First-principles data

| Compound | Space group | Case | Theory | Remark | Result |
|---|---|---|---|---|---|
| TiTa5W6 | Immm | (0 0 1)-oriented surface, 13.6 Å thick film | DFT (r2SCAN) | - | electronic DOS in a window of about ±0.2 eV centered on the Fermi energy 0.936 states/eV per atom |
| YbPd3Pt2 | Cmmm | - | SevenNet-0 (machine-learned potential) | - | Hill shear modulus 48.08 GPa; Young's modulus (Voigt–Reuss–Hill average) 129.8 GPa; highest Γ-point phonon frequency of the simulation cell 246.5 cm^-1; isotropic Poisson ratio (VRH) 0.349; longitudinal acoustic velocity (polycrystalline average) 3.940 km s⁻¹; aggregate shear-wave velocity V_S 1.896 km s⁻¹ |
| Ta2Nb3Ru | Cmmm | (0 1 0)-oriented surface, 20.4 Å thick film | DFT (r2SCAN) | - | mean nearest-neighbour distance 2.754 Å; film thickness (nucleus to nucleus) 18.31 Å; shortest interatomic contact 2.630 Å |
| CoCr2Te4 | - | (001) film, about 12 Å thick (on the ordered crystal's own axes), with S for the outermost Te | DFT (PBEsol) | - | magnetization M 0.99 Bohr magnetons per atom |
| ZrSe2 | P63mc | sheet, 1 layer | DFT (LDA) | doubtful: the gap is so narrow that the bands may be inverted | hole effective mass m_h* harmonically averaged over directions 0.153 m_e |
| Ti2NbRh3 | P4/mmm | neutral Rh-on-Ti antisite, 24-atom cell, from the pure elements | DFT (r2SCAN) | doubtful | formation energy E_f 1.07 eV |
| GeI2 | P63mc | sheet, 1 layer | MS0 | - | E_vac − E_CBM 3.58 eV |
| ordered HfAs0.5P0.5 | R-3m | (10-10)-oriented surface, 4.3 Å thick film | hybrid DFT (HSE06) | - | electronic DOS in a window of about ±0.2 eV centered on the Fermi energy 0.461 states/eV per atom |